DFT results

| Crystal | System | Theory | Remark | Quadrupole coupling C_Q of ¹⁷O [MHz] |
|---|---|---|---|---|
| InGaZnO<sub>4</sub> in a low-density amorphous state at 5.53 g/cm³ | O atom (bonded to 2 In and 1 Zn at 1.87 to 2.14 Å), defect-free, melt-quenched sample 5 | HSE06 on r2SCAN geometries | such values missed their lab check; a learned potential made the glass | 3.60 |